Calculated properties

When a Ge vacancy near the interface of GeO2 on Ge(001) (5.1 Å into the Ge from interface 1, at a site bonded to 4 Ge) is calculated with HSE06 (remark: one site in one model; not converged with the cell's size; this method missed its lab check), the Fermi energy relative to the Ge VBM at which charge states 0 and -1 are equally stable is 0.15 eV, the separation of the Ge conduction-band bottom from the 0/-1 charge-state transition level, E_CBM − ε is 0.52 eV, the 0/-1 CTL referenced to the VBM of amorphous GeO2 is 3.68 eV, the E_C − E_t (0/-1, a-GeO2) is 1.50 eV, the Fermi energy relative to the Ge VBM at which charge states -1 and -2 are equally stable is 0.23 eV and the separation of the Ge conduction-band bottom from the -1/-2 charge-state transition level, E_CBM − ε is 0.43 eV.

We ran HSE06 on H_i close to the Ge(001)–HfO2 boundary (0.2 Å into the amorphous HfO2 from interface 1, the upper (001) face of Ge against HfO2, bonded to 1 O at charge +1, bonded to 1 O at charge -1) (remark: one site in one model; one charge is only metastable; includes a wider rearrangement of the stack; the H stays a proton, with its electrons on the stack's own atoms; not converged with the cell's size; this method missed its lab check) and found that its Fermi energy relative to the Ge VBM at which charge states +1 and 0 are equally stable is 0.97 eV, its separation of the Ge conduction-band bottom from the +1/0 charge-state transition level, E_CBM − ε is -0.30 eV, its +1/0 CTL referenced to the VBM of amorphous HfO2 is 2.86 eV, its E_C − E_t (+1/0, a-HfO2) is 2.70 eV, its Fermi energy relative to the Ge VBM at which charge states +1 and -1 are equally stable is 0.69 eV and its separation of the Ge conduction-band bottom from the +1/-1 charge-state transition level, E_CBM − ε is -0.02 eV.